Simulation summary

Crystal & Symmetry & System & Method & Remark & Result \\
\hline
InAl$_2$BAs$_4$ & Cm, no. 8 & - & MACE-MPA-0 (machine-learned potential) & - & volume 22.6 Å³ per atom \\
C$_7$H$_5$P & Pc, no. 7 & +1% uniaxial strain along [010], other dimensions held & HSE06+BSE & doubtful: the cell may not be fully relaxed & binding energy of the lowest direct exciton 1.693 eV \\
W4TeS7 & R3m & - & r²SCAN+rVV10 & - & hole mass (harmonic mean over directions) 0.788 m_e \\
VTaMnGe & F-43m & - & SOGGA & without LO-TO splitting & highest zone-center phonon frequency 246 cm⁻¹ \\